First-principles data

At the transition-state theory on optB88-vdW//r2SCAN+rVV10 (no better than guessing on published processes) level, the initial uptake of HfCl4 after the inhibitor butanethiol (100 Pa; a full layer wherever it stays) on wurtzite CoO(0001) with 5.7 bridging OH per nm² (a model of cobalt's native oxide) versus amorphous SiO2 with 4.1 OH per nm² (under 10 Pa of precursor) (remark: r2SCAN+rVV10 missed its lab check on sticking probabilities; first steps on ideal surfaces, not a film's selectivity; one patch of a glass that a learned potential made; the slab has a lower form; this approach missed its lab check on selectivity; this method nearly closes the oxide's gap; uptake on oxidised Co may be too low) shows a log10 of the uptake rate on oxidised Co over that on SiO2 at 150 °C of -41.0, a log10 of the uptake rate on oxidised Co over that on SiO2 at 250 °C of -34.1 and a log10 of the uptake rate on oxidised Co over that on SiO2 at 350 °C of -29.3.